DFT results

1. manganese cluster (n = 5) on a bare TiC(100) substrate, unreacted with the surface: r2SCAN+rVV10 (remark: this method missed its lab check) energy of the heaped or upright form relative to the flat-lying form 0.24 eV
2. Pt_6/ML-MoTe2 (ML = monolayer), unreacted with the surface: rev-vdW-DF2 (remark: the same calculation in r2SCAN+rVV10 missed its lab check; rests on an intact structure that is metastable against reacting with the surface; the flat form isn't level) energy of the heaped or upright form relative to the flat-lying form -0.61 eV
3. a 3-atom In cluster on bare β-Mo2N(001), unreacted with the surface: RPBE (remark: the same calculation in r2SCAN+rVV10 missed its lab check) energy of the heaped or upright form relative to the flat-lying form 0.40 eV
4. Mn4 cluster on Ag(111), unreacted with the surface: DFT-PBEsol (remark: the same calculation in r2SCAN+rVV10 missed its lab check) energy of the heaped or upright form relative to the flat-lying form 0.63 eV
5. a 3-atom Mg cluster on bare C54-TiSi2(001), unreacted with the surface: r2SCAN+rVV10 (remark: this method missed its lab check; rests on an intact structure that is metastable against reacting with the surface; the thin slab distorts; the surface is metastable, as it has a lower form) energy of the heaped or upright form relative to the flat-lying form 1.47 eV
6. Al_4 on NH-terminated TiN(111), NH filling every site of the next N layer, unreacted with the surface: RPBE (remark: the same calculation in r2SCAN+rVV10 missed its lab check; rests on an intact structure that is metastable against reacting with the surface; an idealized termination) energy of the heaped or upright form relative to the flat-lying form -0.75 eV
7. a 3-atom Pt cluster on bare rutile TiO2(110), unreacted with the surface: r2SCAN+rVV10 (remark: this method missed its lab check; depends on the slab's thickness) energy of the heaped or upright form relative to the flat-lying form -0.07 eV
8. cluster of 4 Sb atoms on pristine, unpassivated wurtzite ZnO(10-10), unreacted with the surface: r2SCAN+rVV10 (remark: this method missed its lab check; the flat form isn't level) energy of the heaped or upright form relative to the flat-lying form 0.36 eV
9. a 5-atom W cluster on bare hexagonal La2O3(0001), unreacted with the surface: DFT-PBEsol (remark: the same calculation in r2SCAN+rVV10 missed its lab check; the flat form isn't level) energy of the heaped or upright form relative to the flat-lying form -0.47 eV
10. a 6-atom Mg cluster on bare Ge(100), with buckled dimers (p(2×2)), unreacted with the surface: r2SCAN+rVV10 (remark: this method missed its lab check; an atom lies within the surface; may include a change of the surface itself; a larger cell may hold a lower, longer shape; rests on an intact structure that is metastable against reacting with the surface; the flat form isn't level) energy of the heaped or upright form relative to the flat-lying form 0.65 eV
11. a 3-atom Mg cluster on α-cristobalite SiO2(101) with 2.4 OSiMe3 and 2.4 OH per nm², unreacted with the surface: r2SCAN+rVV10 (remark: this method missed its lab check; may include a change of the surface itself; an atom lies within the surface; the flat form isn't level) energy of the heaped or upright form relative to the flat-lying form -0.33 eV
12. a 4-atom Nb cluster on graphene, unreacted with the surface: r2SCAN+rVV10 (remark: this method missed its lab check) energy of the heaped or upright form relative to the flat-lying form -0.42 eV
13. niobium cluster (n = 4) on a bare TaC(100) substrate, unreacted with the surface: RPBE (remark: the same calculation in r2SCAN+rVV10 missed its lab check) energy of the heaped or upright form relative to the flat-lying form 2.91 eV
14. cluster of 4 Zn atoms on adsorbate-free Si(100) in the p(2×2) buckled-dimer reconstruction, unreacted with the surface: rev-vdW-DF2 (remark: the same calculation in r2SCAN+rVV10 missed its lab check) energy of the heaped or upright form relative to the flat-lying form 0.28 eV
15. a 4-atom Nb cluster on bare MgO(100), unreacted with the surface: DFT-PBEsol (remark: the same calculation in r2SCAN+rVV10 missed its lab check) energy of the heaped or upright form relative to the flat-lying form 1.52 eV